W(110), with half a layer of O in threefold hollows (2×1), O atom (in ClMoO2; bonded to Mo, and to W of the surface; one of 2 alike) of the adsorbed product of the step MoO2Cl2 → MoO2Cl* + Cl*, coverage 0.88 per nm² by RPBE ΔSCF on r2SCAN+rVV10 geometries (remark: its lab check passed, but had no case like this; the product may have lower forms) → BE(O 1s) relative to the Fermi edge with single-line experimental calibration 530.09 eV
clean (001)-oriented monoclinic HfO2 surface, O atom (bonded to C, and to 2 Hf of the surface) of intact adsorbed hexafluoroacetylacetone (enol), at a coverage of 0.95/nm² by r2SCAN ΔSCF on r2SCAN+rVV10 geometries (remark: its lab check passed, but had no case like this; the surface is metastable, as it has a lower form; at best metastable, as a reacted form is lower; a bond of the surface opens) → binding energy Eb of the oxygen 1s level with respect to the vacuum level of the surface without adsorbates (calibrated to one measured line) 537.96 eV, O 1s BE shift from the substrate signal 1.91 eV, O 1s CLS in the initial-state approximation, relative to the substrate peak 1.15 eV, O 1s XPS shift due to final-state effects, measured from the substrate's own peak 0.76 eV
hydroxylated hexagonal La2O3(0001) surface at a coverage of 10.0 OH nm⁻², surface O atom (bonded to O and 5 La; 3.5 Å below the adsorbate-free surface's top heavy atom) beside reacted F2 (split into 2 × F (on La)), at a coverage of 0.83/nm² by r2SCAN ΔSCF on r2SCAN+rVV10 geometries (remark: its lab check passed, but had no case like this; one of several forms of this termination; the surface is metastable, as it has a lower form; other products may be lower; a little less sure, as it converged slowly) → binding energy Eb of the oxygen 1s level with respect to the vacuum level of the surface without adsorbates (calibrated to one measured line) 535.16 eV
hydroxyl-terminated beta-Ga2O3 (010) surface carrying 5.8 OH/nm² at terminal sites and 5.8 OH/nm² at bridging sites, surface O atom (bonded to 2 H and Ga; 0.1 Å below the adsorbate-free surface's top heavy atom) beside intact adsorbed MoF6, at a coverage of 0.73/nm² by HSE06 ΔSCF on r2SCAN+rVV10 geometries (remark: its lab check passed, but had no case like this; at best metastable, as a reacted form is lower; a bond of the surface opens) → binding energy Eb of the oxygen 1s level with respect to the vacuum level of the surface without adsorbates (calibrated to one measured line) 539.76 eV, O 1s BE shift from the substrate signal 4.01 eV
hydroxylated (0001) surface of α-Al2O3 with a bridging OH density of 15.3 nm⁻², O atom (in C4H10AlO; bonded to C and Al; accepting an H bond from O) of the adsorbed product of the step O-AlEt2* + H2O2 → O-AlEt(OEt)* + H2O (earlier: AlEt3 monomer binds at O-H and loses Et as C2H6), at a coverage of 0.73/nm² by r2SCAN ΔSCF on r2SCAN+rVV10 geometries (remark: its lab check passed, but had no case like this; the product may have lower forms) → binding energy Eb of the oxygen 1s level with respect to the vacuum level of the surface without adsorbates (calibrated to one measured line) 535.22 eV, O 1s BE shift from the substrate signal 0.98 eV, O 1s CLS in the initial-state approximation, relative to the substrate peak 0.41 eV, O 1s XPS shift due to final-state effects, measured from the substrate's own peak 0.57 eV
Cu(111) (clean surface), O atom (in C11H10Co2O5; bonded to C; O-C 1.14 Å) of the adsorbed product of the step CCTBA → CO* + C11H10Co2O5* (CCTBA dissociates at its Co-C bond), at a coverage of 1.14/nm² by RPBE ΔSCF on r2SCAN+rVV10 geometries (remark: its lab check passed, but had no case like this; the product may have lower forms; a charge-transfer final state, so the main line may lie higher) → BE(O 1s) relative to the Fermi edge with single-line experimental calibration 533.04 eV
clean anatase TiO2(101), O atom (bonded to C, and to Ti of the surface) of intact adsorbed EtCOOH, at a coverage of 0.86/nm² by r2SCAN ΔSCF on r2SCAN+rVV10 geometries → binding energy Eb of the oxygen 1s level with respect to the vacuum level of the surface without adsorbates (calibrated to one measured line) 537.87 eV, O 1s BE shift from the substrate signal 2.28 eV, O 1s CLS in the initial-state approximation, relative to the substrate peak 0.58 eV, O 1s XPS shift due to final-state effects, measured from the substrate's own peak 1.70 eV
0.5 ML O(3-fold hollow)/Mo(110)-(2×1), O atom (in C11H19O2; bonded to C, and to 2 Mo of the surface; one of 2 alike) of reacted 2,2,6,6-tetramethyl-3,5-heptanedione (enol) (split into C11H19O2 (on Mo) and H (on O)), at a coverage of 0.55/nm² by PBEsol ΔSCF on r2SCAN+rVV10 geometries (remark: its lab check passed, but had no case like this; other products may be lower) → BE(O 1s) relative to the Fermi edge with single-line experimental calibration 532.30 eV
low (α) cristobalite SiO2(101) with 4.9 Si-H per nm², surface O atom (bonded to Si, and to O of the adsorbate; 1.3 Å below the adsorbate-free surface's top heavy atom) beside adsorbed atomic O, at a coverage of 0.61/nm² by r2SCAN ΔSCF on r2SCAN+rVV10 geometries (remark: its lab check passed, but had no case like this; at best metastable, as a reacted form is lower; a bond of the surface opens; less sure, as electrons probably drifted into a level that the hole pulls down) → binding energy Eb of the oxygen 1s level with respect to the vacuum level of the surface without adsorbates (calibrated to one measured line) 538.85 eV, O 1s BE shift from the substrate signal 1.12 eV, O 1s XPS shift due to final-state effects, measured from the substrate's own peak -0.40 eV
(2×2)-O_hcp/Ru(0001) at θ_O = 0.25, O atom (bonded to S, and to Ru of the surface) of intact adsorbed SO2, at a coverage of 0.99/nm² by r2SCAN ΔSCF on r2SCAN+rVV10 geometries → BE(O 1s) relative to the Fermi edge with single-line experimental calibration 530.30 eV
ZnO(10-10) (wurtzite, clean surface), surface O atom (bonded to 3 Zn, and to Ti of the adsorbate; 1.1 Å below the adsorbate-free surface's top heavy atom; one of 3 alike) beside the adsorbed product of the step TiCl3* → TiCl2* + Cl* (earlier: TiCl4 dissociates at its bond to Cl), at a coverage of 0.75/nm² by r2SCAN ΔSCF on r2SCAN+rVV10 geometries (remark: its lab check passed, but had no case like this; the product may have lower forms) → binding energy Eb of the oxygen 1s level with respect to the vacuum level of the surface without adsorbates (calibrated to one measured line) 535.68 eV, O 1s BE shift from the substrate signal 0.21 eV, O 1s CLS in the initial-state approximation, relative to the substrate peak 0.22 eV, O 1s XPS shift due to final-state effects, measured from the substrate's own peak -0.01 eV
bare diamond(100), with symmetric dimers (2×1), O atom (bonded to H and C) of intact adsorbed acetic acid, coverage 0.99 per nm² by PBEsol ΔSCF on r2SCAN+rVV10 geometries (remark: a lower magnetic state wasn't used; at best metastable, as a reacted form is lower) → binding energy Eb of the oxygen 1s level with respect to the vacuum level of the surface without adsorbates (calibrated to one measured line) 537.70 eV
Si0.5Ge0.5(100)-(2×1), with one H on each dimer atom, O atom (in C4H10AlO; bonded to C and Al) of the adsorbed product of the step Si-H* + AlMe2(OiPr) → Si-AlMe(OiPr)* + CH4, coverage 0.82 per nm² by r2SCAN ΔSCF on r2SCAN+rVV10 geometries (remark: its lab check passed, but had no case like this; one random arrangement of the alloy; the product may have lower forms) → binding energy Eb of the oxygen 1s level with respect to the vacuum level of the surface without adsorbates (calibrated to one measured line) 535.75 eV
amorphous InGaZnO4 with 6.9 OH per nm², surface O atom (bonded to Zn and Ga, and to Si of the adsorbate; 0.4 Å below the adsorbate-free surface's top heavy atom) beside reacted SiH2(NEt2)2 (turned into C8H23N2Si (with H from the slab, on Ga and O)), coverage 0.43 per nm² by HSE06 ΔSCF on r2SCAN+rVV10 geometries (remark: its lab check passed, but had no case like this; one small patch, and a learned potential made the glass; the surface is metastable, as it has a lower form; other products may be lower) → binding energy Eb of the oxygen 1s level with respect to the vacuum level of the surface without adsorbates (calibrated to one measured line) 535.79 eV, O 1s BE shift from the substrate signal 1.25 eV
TiN(111), with a full layer of NH in the places of the next N, O atom (in C9H21O3Ti; bonded to C and Ti; accepting an H bond from N; one of 3 alike) of the adsorbed product of the step N-H* + Ti(OiPr)4 → N-Ti(OiPr)3* + iPrOH, coverage 1.08 per nm² by r2SCAN ΔSCF on r2SCAN+rVV10 geometries (remark: its lab check passed, but had no case like this; an idealized termination; the product may have lower forms; the hole is probably overscreened in this small cell) → BE(O 1s) relative to the Fermi edge with single-line experimental calibration 532.06 eV
TiN(001)/amorphous ZrO2/TiN(001) with an excess of 5.2 O atoms nm⁻², O atom (bonded to 3 Zr at 2.14 to 2.18 Å; 2.4 Å from the defect's centre; 3.9 Å into the amorphous ZrO2 from the electrode's outer plane) at an O vacancy (1.9 Å into the amorphous ZrO2 from the electrode's outer plane) in a stack by r2SCAN ΔSCF (remark: atoms' shifts narrowly missed their lab check; one small model of the interface; a lower structure may be missing; the oxide's binding energies are probably too high) → O 1s XPS peak position in binding energy (EF = 0, calibrated to one measured peak) 530.04 eV